Q: What does r2SCAN with HSE06 band edges give for the a-Al2O3–Pt3Al interface (remark: a learned potential made the glass; doubtful)?
A: The hole barrier is 3.37 eV.

Task: estimate the r2SCAN with HSE06 band edges result for the a-SiO2–Al3Co interface (remark: a learned potential made the glass; doubtful).
Answer: hole barrier 5.14 eV

Task: estimate the r2SCAN with HSE06 band edges result for the a-Al2O3–Cd3Au interface (remark: a learned potential made the glass; doubtful).
Answer: hole barrier 4.50 eV

Task: estimate the r2SCAN with HSE06 band edges result for the a-Al2O3–BiLa interface (remark: a learned potential made the glass; doubtful).
Answer: hole barrier 5.00 eV